Computed values

the reaction CH3CH2C* → CH3CHC* + H* on Rh(100) | RPBE//rev-vdW-DF2 | E_a from the adsorbed reactant: 0.74 eV